| Crystal | System | Method | Remark | Theoretical bandgap from the top of the filled bands to the bottom of the empty bands in the doped cell, on the sampled k-mesh [eV] |
|---|---|---|---|---|
| N-substituted GaSb (F-43m, 3.12% N occupancy on the Sb site, 5.5×10²⁰ cm⁻³) | periodic array of neutral dopants, at the undoped r2SCAN+rVV10 lattice, no spin-orbit coupling | LAK on r2SCAN geometries | not checked against measurements; the doped cell is a semimetal | 0.000 |
| crystalline InAs (F-43m) containing 6.25 Cl_As impurities per hundred As sites (1.1×10²¹ cm⁻³) | periodic array of neutral dopants, at the undoped r2SCAN+rVV10 lattice, site symmetry mm2, no spin-orbit coupling | r²SCAN | not checked against measurements; the host is distorted throughout the cell | 0.612 |
| magnesium-doped 4H-SiC (P6_3mc) containing 1.3×10²¹ cm⁻³ of substitutional Mg_Si (2.78% of that sublattice) | periodic array of neutral dopants, site beside 4 C (quasi-cubic), at the undoped r2SCAN lattice, site symmetry 3m, no spin-orbit coupling | LAK on r2SCAN geometries | not checked against measurements; another form is close in energy, and other methods may prefer it; a negative gap means that bands overlap | -0.028 |
| Br-substituted 2H-MoS2 (P63/mmc, 1.56% of S replaced, N_Br = 5.8×10²⁰ cm⁻³) | bulk layered crystal, periodic array of neutral dopants, at the undoped r2SCAN+rVV10 lattice, site symmetry m, no spin-orbit coupling | LAK on r2SCAN+rVV10 geometries | not checked against measurements; another form is close in energy, and other methods may prefer it; other states lie between the host-like edges | 0.293 |